| formula | symmetry | case | functional | result |
|---|---|---|---|---|
| Y₃Au₃Bi₄ | I4̄3d | temperature: 300, bands: hse06, carriers: holes, doping: 19 | strained cells' stresses (r2SCAN+rVV10) | input longitudinal modulus for the AMSET calculation 133 GPa |
| Sr₂MgTeO₆ | R3̄m | (011̄2) surface | r2SCAN | surface formation energy 0.87 J/m2 |
| Nb₂MoSe | P4/nmm | spin-orbit: if heavy | linear response in r2SCAN | λep (r2SCAN, with any SOC correction) 0.94 |
| RbLuZnF₆ | Pnma | - | PBE0 | net magnetization 0.00 μB/atom |